Simulation summary

formula, symmetry, system, functional, V/N [Å^3/atom]
SnAl2ZnN4, Pm, "Pm ordering, 62% unlike pairs", r2SCAN+D3(BJ), 11.8